Computed values

Crystal, Space group, Functional, D_calc [g/cm3], Formation energy with respect to competing phases [meV atom⁻¹], E_coh per atom [eV atom⁻¹], DOS(E_F) [per eV per atom]
Ca2RuO4, P21/c, r2SCAN, 4.63, 24, 5.50, 0.26
LiGa, Fd-3m, r2SCAN, 4.33, 11, 2.57, 0.08
YGeO, P2_1/m, r2SCAN, 5.37, 83, 5.91, 0.21
U3Fe4Ge4, Immm, r2SCAN, 10.49, 8, 4.88, 0.88